Simulation summary

PET-MAD-S 1.6+D3(BJ) (machine-learned potential) gives Na4SrSe2F2 (P4/mmm) an E_f of -1.99 eV per atom.